{"formula": "NiScTe", "sg": "No. 62", "xc": "r2SCAN", "modulus of rigidity [GPa]": 31, "elastic modulus (E) [GPa]": 85}